Simulation summary

We ran r2SCAN on Zn$_{8}$Ag$_{2}$AuCu$_{3}$ (#6) (remark: doubtful: the cells may differ in a second way, such as a distortion that only some of them made, so their differences needn't come from the stated change) and found that its enthalpy of mixing ΔH$_{mix}$ from the R$\bar{3}$m end members Au$_{2}$AgZn$_{4}$ and Cu$_{2}$AgZn$_{4}$ is 11.05 meV/atom.